Simulation summary

formula; space group; system; functional; remark; surface energy [J/m²]
CdTa2N3; P63/mcm; (10-11) surface; DFT (r2SCAN); perhaps lowered by a distortion; 0.67
HfCoGa; P-62m; (30-32) surface; DFT (r2SCAN); -; 2.12
(110)-oriented Cr8 Re1 surface; I4/mmm; -; DFT (r2SCAN); -; 2.85
LiMgGaF6; P42nm; (210) surface; DFT (r2SCAN); -; 0.88
(100)-oriented zircon-type holmium phosphate surface; -; -; r2SCAN+rVV10; -; 0.98
CrB-type YSi; Cmcm; (111) surface; DFT (r2SCAN); -; 1.16
(210)-oriented Ga1 In1 Mg1 O4 surface; P4122; -; DFT (r2SCAN); -; 1.55
(113)-oriented Mo2 W1 surface; Fmmm; -; DFT (r2SCAN); -; 3.19